DFT results

CaV4O10 (space group Pmm2), spin polarisation off
functional: vdW-DF2
electronic density of states near the Fermi level (within about 0.4 eV): 0.421 states/eV per atom

FeSi2 (space group I4/mmm)
functional: r2SCAN+rVV10
magnetic moment per atom: 0.60 μB/atom

C7H6N4Te3 (space group P-1)
functional: HSE12s
theoretical minimum direct energy gap: 1.865 eV

InGa2Al3Sb6 (space group R3)
functional: PET-MAD-S 1.6+D3(BJ) (machine-learned potential)
bulk elastic modulus: 50 GPa

Sn5STe4 (space group R-3m), +1% isotropic strain within the (10-10) plane
functional: SevenNet-0 (machine-learned potential)
E_strained − E_unstrained: 0.872 meV/atom
avg. in-plane stress (+ = tension): 0.470 GPa

BaPb5ZrO8 (space group Immm)
functional: DFT (r2SCAN)
directionally averaged hole effective mass (harmonic mean): 0.399 m_0

Ti4MoIr3 (space group I4/mmm)
functional: PET-OMat-S (machine-learned potential)
bulk elastic modulus: 210 GPa

B7Bi3As2Sb2 (space group R3m)
functional: hybrid DFT (HSE06)
theoretical minimum direct energy gap: 0.869 eV

Ag7Bi3 (space group C2/m), at the lattice parameters of Ag7In3
functional: hybrid DFT (HSE06)
electronic density of states near the Fermi level (within about 0.2 eV): 0.279 states/eV per atom

Fe7Ir (space group I4/mmm)
functional: DFT (r2SCAN)
electronic density of states near the Fermi level (within about 0.2 eV): 0.592 states/eV per atom
spin polarisation of the electronic states near the Fermi level: -26.07 %
largest local magnetic moment (spin contribution): 2.832 Bohr magnetons

YFeTl5 (space group I4/mmm)
functional: hybrid DFT (HSE06)
E_form: -0.02 eV per atom

AgAlTe2 (space group I-42d), -3% biaxial strain in the (100) plane
functional: r2SCAN-L
directionally averaged hole effective mass (harmonic mean): 0.345 m_0